Relaxed structures from a DFT study of the aqueous equilibrium [Fe(H2O)6]³⁺ + C4H2O4²⁻ ⇌ [Fe(C4H2O4)(H2O)4]⁺ + 2 H2O; ligand, in any protonation state: maleate

They can include metastable forms and fragments. Learned potentials proposed many of the starting structures.

A dissolved species (4 C, 1 Fe, 12 H and 9 O atoms, charge +1, sextet), relaxed in B3LYP-D4 in a continuum of water:
26
pbc="F F F"
Fe -1.245 -0.776 -0.444
O 1.045 2.271 0.939
C 1.858 2.174 1.852
O 2.141 3.198 2.657
C 2.634 0.964 2.188
C 2.53 -0.188 1.509
C 1.638 -0.424 0.325
O 0.438 -0.786 0.607
O 2.103 -0.311 -0.819
H 3.325 1.047 3.029
H 3.144 -1.046 1.803
O -1.178 1.341 -0.371
O -2.393 -1.034 0.974
O -2.84 -0.517 -1.837
O -0.094 -0.657 -2.257
O -1.106 -2.849 -0.874
H 1.613 3.978 2.4
H -1.177 1.769 -1.243
H -0.379 1.68 0.098
H -3.333 -1.23 0.835
H -2.739 -0.952 -2.701
H -3.718 -0.775 -1.508
H 0.835 -0.498 -1.929
H -0.316 0.095 -2.831
H -0.919 -3.082 -1.799
H -1.866 -3.391 -0.602

A dissolved species (4 C, 1 Fe, 10 H and 8 O atoms, charge +1, sextet), relaxed in B3LYP-D4 in a continuum of water:
23
pbc="F F F"
Fe -0.187 0.731 0.223
O -0.18 -0.914 1.192
C 0.094 -2.169 0.984
O -0.05 -3.016 1.868
C 0.626 -2.616 -0.343
C 0.299 -2.217 -1.585
C -0.69 -1.187 -2.038
O -0.774 -0.047 -1.415
O -1.381 -1.435 -3.027
H 1.297 -3.476 -0.254
H 0.726 -2.779 -2.421
O -2.108 1.249 0.892
O 0.611 1.641 1.97
O 1.817 0.681 -0.417
O -0.242 2.679 -0.598
H -2.755 1.454 0.194
H -2.531 0.585 1.464
H 0.453 1.161 2.801
H 0.362 2.566 2.137
H 2.1 -0.134 -0.867
H 2.476 0.852 0.278
H 0.579 2.991 -1.016
H -0.544 3.401 -0.02

A dissolved species (4 C, 1 Fe, 10 H and 8 O atoms, charge +1, sextet), relaxed in B3LYP-D4 in a continuum of water:
23
pbc="F F F"
Fe 1.611 -0.542 -0.016
O -0.242 -1.22 -0.696
C -0.688 -0.042 -0.899
O 0.084 0.939 -0.75
C -2.102 0.146 -1.331
C -3.145 0.283 -0.5
C -3.017 0.263 0.974
O -4.192 0.41 1.582
O -1.972 0.131 1.598
H -2.258 0.173 -2.415
H -4.151 0.421 -0.9
O 2.65 -2.002 0.318
O 2.811 1.049 0.596
O 0.69 -0.422 1.85
O 2.308 -0.367 -1.997
H -4.07 0.391 2.551
H 3.183 -2.435 -0.369
H 2.53 1.931 0.293
H 3.759 0.98 0.388
H 1.097 0.201 2.475
H -0.274 -0.208 1.821
H 2.138 0.482 -2.441
H 3.251 -0.563 -2.133

A dissolved species (4 C, 1 Fe, 12 H and 9 O atoms, charge +1, sextet), relaxed in B3LYP-D4 in a continuum of water:
26
pbc="F F F"
Fe -0.388 -0.818 -1.529
O 0.173 -0.447 2.502
C 0.273 0.615 3.107
O -0.149 0.751 4.364
C 0.864 1.86 2.578
C 1.337 1.984 1.328
C 1.35 0.912 0.279
O 0.26 0.744 -0.366
O 2.414 0.297 0.069
H 0.913 2.703 3.269
H 1.778 2.938 1.016
O -2.325 -0.049 -1.081
O -1.069 -2.171 -2.572
O 1.608 -1.356 -1.795
O -0.189 0.558 -3.129
O -0.442 -1.895 0.275
H -1.249 -2.408 0.442
H 1.801 -2.295 -1.635
H -2.938 0.008 -1.833
H -0.815 0.457 -3.866
H -2.002 -2.436 -2.528
H -0.263 -1.362 1.086
H -2.325 0.83 -0.666
H 2.12 -0.825 -1.112
H -0.209 1.498 -2.879
H -0.529 -0.092 4.678

A dissolved species (4 C, 1 Fe, 12 H and 9 O atoms, charge +1, sextet), relaxed in B3LYP-D4 in a continuum of water:
26
pbc="F F F"
Fe -0.815 0.326 1.091
O 0.634 -0.458 0.137
C 0.977 -0.52 -1.128
O 0.243 -0.078 -2.031
C 2.282 -1.151 -1.382
C 2.814 -1.307 -2.609
C 2.219 -0.89 -3.935
O 1.526 -1.751 -4.536
O 2.526 0.255 -4.354
H 2.821 -1.499 -0.498
H 3.796 -1.79 -2.689
O 0.006 2.241 1.06
O -1.781 0.697 -0.658
O -1.863 -1.46 1.284
O -2.411 1.218 2.128
O 0.121 -0.01 2.895
H -0.502 2.917 0.579
H 0.236 2.63 1.922
H -2.146 1.586 -0.809
H -1.101 0.491 -1.383
H -2.084 -1.746 2.187
H -2.681 -1.534 0.762
H -2.221 1.989 2.69
H -2.999 0.636 2.64
H 0.817 -0.69 2.935
H -0.416 -0.1 3.701

A dissolved species (4 C, 1 Fe, 12 H and 9 O atoms, charge +1, sextet), relaxed in B3LYP-D4 in a continuum of water:
26
pbc="F F F"
Fe 1.111 -0.811 -0.284
O -0.397 -0.166 0.682
C -1.371 0.673 0.416
O -1.509 1.184 -0.71
C -2.269 0.952 1.547
C -3.311 1.803 1.483
C -3.768 2.615 0.293
O -4.646 2.092 -0.44
O -3.283 3.77 0.179
H -2.043 0.425 2.476
H -3.918 1.946 2.386
O 0.399 0.042 -1.984
O 2.267 0.884 0.105
O 2.782 -1.504 -1.357
O 0.217 -2.613 -0.801
O 1.881 -1.694 1.412
H -0.381 0.619 -1.683
H 1.004 0.582 -2.52
H 3.168 0.734 0.444
H 2.353 1.514 -0.632
H 3.657 -1.16 -1.108
H 2.879 -2.466 -1.461
H 0.605 -3.419 -0.416
H 0.111 -2.785 -1.753
H 2.832 -1.896 1.448
H 1.632 -1.322 2.276

A dissolved species (4 C, 1 Fe, 12 H and 9 O atoms, charge +1, sextet), relaxed in B3LYP-D4 in a continuum of water:
26
pbc="F F F"
Fe 0.638 -0.885 0.878
O 0.073 0.77 0.125
C -0.661 1.114 -0.906
O -1.197 0.267 -1.644
C -0.795 2.565 -1.108
C -1.537 3.122 -2.085
C -2.358 2.414 -3.139
O -1.789 2.192 -4.238
O -3.557 2.172 -2.849
H -0.25 3.195 -0.402
H -1.57 4.217 -2.148
O 2.312 -1.048 -0.352
O -0.934 -0.982 2.239
O -0.5 -1.905 -0.462
O 1.807 0.091 2.265
O 1.272 -2.716 1.694
H 2.224 -2.915 1.678
H 1.589 1.015 2.481
H -1.556 -1.721 2.123
H -0.086 -2.616 -0.981
H 2.285 -1.744 -1.032
H 2.023 -0.358 3.101
H -0.86 -1.2 -1.097
H 3.174 -1.133 0.094
H -0.699 -0.964 3.183
H 0.952 -2.948 2.582

A dissolved species (4 C, 1 Fe, 10 H and 8 O atoms, charge +1, sextet), relaxed in B3LYP-D4 in a continuum of water:
23
pbc="F F F"
Fe -0.434 0.628 -0.078
O 1.449 0.513 0.241
C 2.356 -0.406 0.405
O 3.511 -0.12 0.731
C 2.012 -1.85 0.214
C 1.156 -2.424 -0.649
C 0.268 -1.804 -1.684
O -0.453 -0.763 -1.378
O 0.205 -2.331 -2.795
H 2.649 -2.514 0.806
H 1.155 -3.518 -0.703
O -1.005 -0.672 1.472
O -0.249 2.115 -1.533
O -0.486 2.196 1.339
O -2.527 0.933 -0.258
H 0.243 2.225 1.981
H -0.607 2.992 -1.312
H -0.82 -0.349 2.371
H -2.827 1.822 -0.514
H -3.077 0.664 0.498
H -1.306 2.332 1.842
H -0.588 1.894 -2.418
H -0.623 -1.566 1.422

A dissolved species (4 C, 1 Fe, 12 H and 9 O atoms, charge +1, sextet), relaxed in B3LYP-D4 in a continuum of water:
26
pbc="F F F"
Fe -0.922 -0.968 0.737
O 2.984 2.245 0.444
C 2.038 1.81 -0.377
O 0.852 2.056 -0.197
C 2.608 1.069 -1.536
C 2.186 -0.107 -2.023
C 1.059 -0.93 -1.491
O 0.812 -0.854 -0.231
O 0.419 -1.647 -2.286
H 3.469 1.56 -2.001
H 2.677 -0.515 -2.91
O -0.261 0.626 1.987
O -0.572 -2.246 2.022
O -1.588 -2.326 -0.71
O -1.454 0.622 -0.68
O -2.932 -0.715 1.358
H -2.473 -2.144 -1.067
H -3.131 -1.07 2.241
H -0.947 1.019 2.552
H -2.25 1.15 -0.511
H -0.291 -1.963 2.906
H -0.707 1.261 -0.718
H 0.118 1.361 1.461
H -3.341 0.166 1.321
H -0.939 -2.219 -1.466
H 2.587 2.757 1.176

A dissolved species (4 C, 1 Fe, 12 H and 9 O atoms, charge +1, sextet), relaxed in B3LYP-D4 in a continuum of water:
26
pbc="F F F"
Fe -0.572 0.901 0.284
O 2.77 -1.847 1.279
C 1.693 -2.138 0.727
O 0.551 -2.135 1.3
C 1.769 -2.588 -0.711
C 1.463 -1.879 -1.813
C 0.882 -0.523 -1.804
O 0.878 0.116 -0.656
O 0.389 -0.023 -2.825
H 2.159 -3.605 -0.839
H 1.584 -2.325 -2.802
O -1.488 -0.952 0.174
O 0.408 2.702 0.583
O -2.262 1.745 1.156
O 0.069 0.324 2.169
O -1.412 1.5 -1.522
H -2.303 -1.063 0.693
H -0.816 -1.62 0.521
H -0.133 3.495 0.738
H 1.083 2.944 -0.075
H -3.087 1.755 0.64
H -2.493 1.433 2.048
H 0.355 -0.634 2.113
H 0.818 0.828 2.529
H -0.826 1.13 -2.237
H -1.479 2.459 -1.671

A dissolved species (4 C, 1 Fe, 10 H and 8 O atoms, charge +1, sextet), relaxed in B3LYP-D4 in a continuum of water:
23
pbc="F F F"
Fe -0.812 0.99 1.061
O 0.461 0.875 -0.824
C 1.207 0.112 -0.165
O 0.962 -0.084 1.074
C 2.385 -0.554 -0.791
C 2.351 -1.739 -1.417
C 1.121 -2.55 -1.558
O 1.342 -3.687 -2.213
O 0.012 -2.247 -1.135
H 3.328 -0.004 -0.714
H 3.26 -2.156 -1.853
O -1.413 0.831 2.772
O 0.208 2.799 1.334
O -1.767 -0.673 0.223
O -2.254 2.096 0.037
H -0.171 3.422 1.977
H -2.203 1.299 3.089
H -1.168 -1.272 -0.285
H -3.114 1.665 -0.108
H -2.226 -1.23 0.875
H -2.442 2.992 0.366
H 0.513 -4.198 -2.284
H 0.42 3.315 0.538

A dissolved species with 12 outer waters (4 C, 1 Fe, 36 H and 21 O atoms, charge +1, sextet), relaxed in B3LYP-D4 in a continuum of water:
62
pbc="F F F"
Fe -0.421 0.475 -0.754
O 1.124 0.448 3.06
C 1.509 1.37 3.789
O 1.727 1.222 5.075
C 1.779 2.737 3.294
C 1.864 3.036 1.988
C 1.706 2.049 0.866
O 0.55 2.026 0.314
O 2.681 1.357 0.522
H 1.942 3.507 4.05
H 2.075 4.066 1.681
O -2.193 1.607 -0.665
O -1.294 -0.983 -1.516
O 1.406 -0.478 -0.905
O 0.106 1.518 -2.479
O -0.8 -0.181 1.194
H -0.858 -1.168 1.306
H 1.437 -1.426 -0.575
H -2.649 1.622 -1.547
H -0.335 1.175 -3.299
H -2.28 -1.017 -1.499
H -0.145 0.131 1.858
H -2.056 2.544 -0.385
H 2.073 0.066 -0.409
H -0.046 2.504 -2.465
H 1.575 0.265 5.402
O -0.267 4.175 -2.415
H -0.919 4.474 -3.066
H -0.692 4.316 -1.539
O 1.396 -3.013 -0.18
H 0.559 -3.113 0.326
H 1.265 -3.456 -1.057
O 3.161 -3.35 1.91
H 2.641 -3.268 1.075
H 3.928 -2.77 1.787
O 1.185 -2.285 3.51
H 1.965 -2.654 3.026
H 1.193 -1.322 3.308
O -1.268 4.023 0.146
H -0.525 3.458 0.462
H -1.529 4.593 0.885
O -4.058 -1.015 -1.782
H -4.542 -0.802 -0.97
H -3.998 -0.164 -2.273
O -0.66 -2.118 -3.794
H -0.9 -1.73 -2.898
H -1.421 -2.664 -4.046
O -1.208 0.464 -4.592
H -1.003 -0.498 -4.492
H -0.983 0.703 -5.504
O -3.354 1.325 -3.089
H -3.913 1.977 -3.538
H -2.655 1.062 -3.734
O -0.689 -2.826 1.617
H -0.096 -2.76 2.411
H -1.446 -3.372 1.876
O 1.044 -4.032 -2.691
H 0.499 -3.356 -3.16
H 1.882 -4.064 -3.179
O 1.388 -1.185 6.008
H 2.158 -1.45 6.534
H 1.386 -1.776 5.216

A dissolved species with 12 outer waters (4 C, 1 Fe, 34 H and 20 O atoms, charge +1, sextet), relaxed in B3LYP-D4 in a continuum of water:
59
pbc="F F F"
Fe 0.529 -0.515 0.414
O 0.242 -2.216 1.311
C 0.403 -3.47 1.082
O -0.105 -4.334 1.822
C 1.245 -3.959 -0.056
C 1.388 -3.503 -1.313
C 0.757 -2.339 -2.007
O 0.423 -1.278 -1.362
O 0.579 -2.427 -3.236
H 1.743 -4.904 0.183
H 1.992 -4.111 -1.992
O -1.516 -0.173 0.34
O 0.673 0.301 2.373
O 2.588 -0.765 0.324
O 0.794 1.41 -0.209
H -1.81 0.224 -0.546
H -2.087 -0.985 0.5
H 0.02 -0.083 3.039
H 0.521 1.261 2.392
H 2.984 -0.346 -0.493
H 3.07 -0.428 1.124
H 0.88 1.561 -1.199
H 0.22 2.112 0.198
O -1.141 -0.564 4.057
H -1.46 -1.477 3.838
H -0.876 -0.591 4.989
O -1.786 3.55 -1.545
H -1.434 3.532 -0.629
H -1.038 3.849 -2.105
O -0.76 3.199 1.052
H -1.335 2.685 1.675
H -0.332 3.891 1.578
O -2.272 0.877 -1.927
H -2.083 1.847 -1.851
H -1.708 0.553 -2.664
O -2.39 1.465 2.395
H -2.17 0.875 1.638
H -2.052 0.959 3.159
O 1.199 1.689 -2.785
H 0.568 1.116 -3.285
H 0.988 2.618 -3.033
O -0.571 -0.035 -3.968
H -0.786 -0.007 -4.912
H -0.183 -0.93 -3.794
O -2.015 -3.027 3.275
H -1.294 -3.571 2.863
H -2.485 -3.613 3.888
O -3.052 -2.264 0.843
H -2.807 -2.555 1.755
H -3.983 -2.003 0.896
O 3.445 0.265 -1.98
H 2.726 0.844 -2.326
H 4.237 0.823 -1.959
O 0.377 4.294 -3.234
H 0.123 4.551 -4.135
H 0.954 5.009 -2.923
O 3.461 0.024 2.747
H 2.508 0.204 2.891
H 3.895 0.888 2.826
